Calculated properties

gamma-trisilicon tetranitride [Fd-3m] / DFT (PBEsol) / structural energy difference relative to the P63/m form 77.69 meV/atom
γ-germanium(IV) nitride [Fd-3m] / r2SCAN+D3(BJ) (remark: doubtful: it includes the strain energy of another functional's geometry) / structural energy difference relative to the P63/m form 52.06 meV/atom
beta-tin(IV) nitride, starting from the P63 structure / DFT (PBEsol) / structural energy difference relative to the P63/m form 0.00 meV/atom